r2SCAN predicts that Ca2Co2CuO5 (Amm2) has a mean distance from Co to its 4 nearest neighbours of 1.912 Å.

PBEsol predicts that Ni3CoYb2Si4 (C222) has a mean distance from Co to its 4 nearest neighbours of 2.255 Å.